- bare anatase TiO2(001) surface, etch step CH3F(g) → CH3 (on 1 O) + F (on 1 Ti), with the surface's Ti-O parted (CH3F breaking its C-F bond), A = 1.28 nm² per surface cell: HSE06-D3(BJ)//r²SCAN+rVV10 (remark: not checked against measurements; the surface is metastable, as it has a lower form) adsorption energy E_ads prior to reaction, with negative values for exothermic adsorption -0.75 eV, reaction energy relative to the separated reactants -2.64 eV
- HfZrO4 (space group Pc), La on Hf's site next to N on O's site, an ordered alloy, in its lowest form at each charge: HSE (remark: not checked against measurements) lowest principal elastic dipole moment at charge +2 and E_F = E_v (positive sign: defect expands the lattice) 16.6 eV, intermediate principal component of the defect elastic dipole in charge state +2, Fermi energy at the valence-band maximum, positive for a defect that expands the host 22.9 eV, highest elastic dipole principal value for the defect with charge +2, Fermi level at the top of the valence band (expansion positive) 31.0 eV
- a single Co adatom on Cu(100) with Pt in a quarter of its top layer: transition-state theory on RPBE with r²SCAN+rVV10's prefactor (remark: not checked against measurements; the added element's arrangement is assumed; the prefactor is assumed, and may be tenfold off) single-path rate of place exchange between adatom and surface atom at 25 °C 0.40 s⁻¹, single-path rate of place exchange between adatom and surface atom at 100 °C 160 s⁻¹, single-path rate of place exchange between adatom and surface atom at 250 °C 150000 s⁻¹, single-path rate of place exchange between adatom and surface atom at 400 °C 6.7e+06 s⁻¹
- β-silicon carbide, V(Si)–C(Si) complex, 3C polytype, charge -1, spin 3/2, about Cs symmetry, nucleus: Si with 4 C at 1.87 to 1.91 Å, 1.89 Å from the atom with the most spin, mean of 2 alike: PBEsol on HSE06 geometries Voronoi spin population of the atom 0.014 electrons
- amorphous In-Zn oxide (In:Zn = 1:5), O atom (bonded to 4 Zn; 3.71 Å from the defect) at interstitial H (charge -1; as a hydroxyl; nearest metals Zn at 2.2 Å, Zn at 2.3 Å, Zn at 2.4 Å, Zn at 2.4 Å and Zn at 2.5 Å): LAK on r²SCAN geometries (remark: such values missed their lab check; a learned potential made the glass; metals trap two of the electrons, and in HSE06 such forms are almost never as stable as charge +1; includes a lasting rearrangement of the glass) ¹⁷O QCC (C_Q) 1.78 MHz
- α-cristobalite SiO2(101) with 4.9 F per nm², surface O atom (bonded to 2 Si, and to Zr of the adsorbate; 1.3 Å below the adsorbate-free surface's top heavy atom) beside reacted Zr(NMe2)4 (split into C6H18FN3Zr (with F from the slab, on O and Si) and C2H6N (on Si)), coverage 0.61 per nm²: r²SCAN on r²SCAN+rVV10 geometries (remark: other products may be lower) net Bader charge of the oxygen atom in the ground state -1.61 e, Bader charge on O in the core-hole state, including the charge of the hole -0.92 e
- Sc-Al compound ScAl (space group Pm-3m), freestanding 1.91-nm-thick (110)-oriented thin film, thickness of 8 atomic planes: r²SCAN (remark: not checked against measurements) energy ΔE above the bulk crystalline phase (T = 0 K) 0.171 eV per atom, (E − E_bulk)/A at 0 K (A the nominal surface area) 1.36 J m-2
- vacuum-separated HfO2 (001) slab containing 6 cation layers and constructed from the monoclinic structure (space group P21/c), p(2×1), clean surfaces, 1 Ce on Hf sites per 53 Å², dopants in the central layers: one-shot HSE06 on r²SCAN+rVV10 orbitals and geometries (remark: not checked against measurements; the k-mesh can miss a band edge) average ionization potential of the two surfaces 8.18 eV, mean of the top- and bottom-surface EAs 3.51 eV, calculated band-gap energy (counting any surface states) 4.66 eV
- gaseous Pd(allyl)(OH), name: (allyl)(hydroxo)palladium: binary-encounter-Bethe (BEB) theory on G0W0 levels//ωB97X-D3(BJ) (remark: not checked against measurements) total ionisation cross section σ_ion for 70 eV electrons 16.7 Å², total ionisation cross section σ_ion for 100 eV electrons 16.5 Å², total ionisation cross section σ_ion for 200 eV electrons 13.5 Å², total ionisation cross section σ_ion for 500 eV electrons 8.18 Å², total ionisation cross section σ_ion for 1000 eV electrons 5.02 Å²
- (0001) face of hexagonal-phase La2O3 after hydroxylation, with OH at an areal density of 10.0 nm⁻², C atom (in C6H17N2OZr; bonded to 3 H and C; one of 2 alike) of the adsorbed product of the step O-Zr(NEtMe)3* + H2O → O-Zr(NEtMe)2(OH)* + HNEtMe (earlier: Zr(NEtMe)4 binds at O-H and loses NEtMe as HNEtMe), adsorbed at a surface density of 0.83 × 10¹⁴ per cm²: r²SCAN on r²SCAN+rVV10 geometries (remark: one of several forms of this termination; the surface is metastable, as it has a lower form; the product may have lower forms; a little less sure, as it converged slowly) Bader charge on C in the core-hole state, including the charge of the hole -1.06 e, increase in the adsorbate's Bader electron population with the core hole (an overestimate of the charge transfer) 0.12
- gaseous AlMe2(NEt2), name: (diethylamido)dimethylaluminium: CCSD(T)//ωB97X-D3(BJ) VIE 8.09 eV
- HCOO adsorbed on the Ir(111) surface with 1.9 preadsorbed EtCp ligands per nm², lateral cell area: 1.61 nm²: rev-vdW-DF2 (remark: this method missed its lab check on clean surfaces) ΔE_f (vs. H2O(g), CH4(g), H2(g)) 1.18 eV
- AlH3Cl + NiCl → AlH2Cl + NiHCl reaction with all species adsorbed on Al-terminated Ni2Al3(10-11): harmonic transition-state theory on optB88-vdW//rev-vdW-DF2 (remark: the same calculation in rev-vdW-DF2 missed its lab check on barriers) log10 of the forward rate constant in site⁻¹ s⁻¹ at 200 °C and unit coverages 7.3, log10 of the forward rate constant in site⁻¹ s⁻¹ at 300 °C and unit coverages 8.3, log10 of the forward rate constant in site⁻¹ s⁻¹ at 400 °C and unit coverages 9.0, log10 k_b (s⁻¹ per site, unit coverages) at 300 °C 6.9
- polar orthorhombic (Pca21) HfO2 with Al on 3.12% of the cation sites, Y on 3.12% of the cation sites and compensating vacancies on 1.56% of the O sites, stress-free, one quasi-random Hf30AlYO63 cell, uniform polarization reversal with oxygen crossing the cation planes, through Pbcm: GGA-PBEsol (remark: not checked against measurements) polarisation switching barrier 148.5 meV per formula unit, ΔE between final and initial polarization states, E_final − E_initial, with dopants kept on their original sites -0.7 meV per formula unit, ferroelectric polarization P_s along c, half of the total reversal 2P_s 70.0 μC/cm2
- beta-gallium(III) oxide (space group C2/m), Zn(Ga)–S(O) complex, charge 0, spin 1/2, on the Ga site with 4 O at a mean 1.84 Å and the O site with 3 Ga at a mean 1.91 Å, about Cs symmetry, nucleus: O with 2 Ga at 1.81 to 1.87 Å and 1 Zn at 1.87 Å, 3.02 Å from the atom with the most spin, mean of 2 alike: HSE (remark: this charge is never the stable one) ¹⁷O principal hyperfine coupling constant (smallest in magnitude) -2.23 MHz, intermediate-magnitude principal value of the ¹⁷O hyperfine tensor -2.36 MHz, principal component of A(¹⁷O) with the largest absolute value -21.8 MHz, core spin-polarisation contribution to A_iso(¹⁷O) 5.29 MHz
- amorphous oxide with a metal composition of In:Ga:Zn = 3:1:2, 12 non-hydroxyl O atoms (those within 4 Å of the defect) at interstitial H (charge -1; as a hydroxyl; nearest metals Ga at 2.6 Å, In at 2.7 Å, In at 2.7 Å, Zn at 2.8 Å and Zn at 2.8 Å): r²SCAN (remark: not checked against measurements; a learned potential made the glass; metals trap two of the electrons, and in HSE06 such forms are almost never as stable as charge +1; includes a lasting rearrangement of the glass; without the cell's charged background, about 0.2 eV higher per unit of positive charge) average initial-state O 1s BE shift vs. the same atoms in the defect-free cell -0.12 eV